DFT results

According to HSE06-D3(BJ)//r²SCAN+rVV10 with a ωB97M-V cluster correction, the reaction H(g) + Cl* → HCl(g) (abstraction by a radical) at a surface Si atom on Cl-covered Si(001)-2×1, strained by +3.0% in its plane (2.51 nm² cell) (remark: r2SCAN+rVV10 missed its lab check on barriers) has an energy barrier measured from the adsorbed state of 0.51 eV, a transition-state energy relative to the separated reactants of 0.52 eV, a backward barrier from the adsorbed products of 1.06 eV and an overall reaction barrier, maximum energy rise from any state to a subsequent state, including product desorption of 0.52 eV. At the HSE06-D3(BJ)//r²SCAN+rVV10 level, the reaction C4H10O3P* + H2 → BuPO3H2 + H* at a full inhibitor layer of butylphosphonic acid (bound by BuPO3H2 + OH* → PC4H10O3* + H2O; 0.7 per nm²) on methylated amorphous SiO2 (a model of SiOCH), with 2.8 Si-CH3 and 1.4 OH per nm² (1.45 nm² cell) (remark: r2SCAN+rVV10 missed its lab check on layers' densities and losses; one patch of a glass that a learned potential made; the slab may have a lower form) shows a reaction barrier from the adsorbed state of 1.68 eV, a transition-state energy relative to the separated reactants of 1.57 eV, a reaction energy with the products still adsorbed, referenced to the separated reactants of 0.91 eV, an overall energy change of reaction from isolated reactants to isolated products of 1.64 eV and a desorption energy of the gaseous by-product of 0.73 eV. At the RPBE//r²SCAN+rVV10 level, the reaction Si2H6(g) + Cl* → SiH3* + SiH3Cl(g) (exchange with a surface group; the two bonds swap partners) at a surface Ge atom next to Ge on Cl-covered Si(001)-2×1 (cell cross-section 2.36 nm² parallel to the surface) (remark: not checked against measurements) shows an energy barrier measured from the adsorbed state of 2.90 eV, a transition-state energy relative to the separated reactants of 3.04 eV and a backward barrier from the adsorbed products of 2.34 eV. At the ωB97M-V//r²SCAN+rVV10 level, the reaction N-H* + Hf(NMe2)4 → N-Hf(NMe2)3* + HNMe2 (Hf(NMe2)4 = tetrakis(dimethylamido)hafnium) on β-Si3N4(0001) with 6.0 OH/nm² and 6.0 NH/nm² (cell footprint 1.50 nm²) (remark: r2SCAN+rVV10 missed its lab check on barriers; from a constrained structure, not a true saddle; the slab has a lower form) shows a reaction barrier from the adsorbed state of 0.65 eV and a transition-state energy relative to the separated reactants of -0.40 eV. According to optB88-vdW//r²SCAN+rVV10, the reaction BuNH2 → C4H10N* + H* (by N-H scission, with the H going to the surface's N; BuNH2 = butylamine) on bare TiN(100) (1.16 nm² cell) (remark: r2SCAN+rVV10 missed its lab check on barriers) has a reaction barrier from the adsorbed state of 1.10 eV and a transition-state energy relative to the separated reactants of -0.23 eV. According to rev-vdW-DF2//r²SCAN+rVV10, the reaction O-H* + Mo(NtBu)2(NMe2)2 → O-Mo(NtBu)(NHtBu)(NMe2)2* (Mo(NtBu)2(NMe2)2 = bis(tert-butylimido)bis(dimethylamido)molybdenum) on amorphous Al2O3 with 7.2 OH per 100 Å² of surface (cell footprint 2.22 nm²) (remark: r2SCAN+rVV10 missed its lab check on barriers; a lower path may exist; a proton moves first, over the path's highest saddle; includes a surface proton's move; one patch of a glass that a learned potential made; the slab has a lower form) has a reaction barrier from the adsorbed state of 0.01 eV.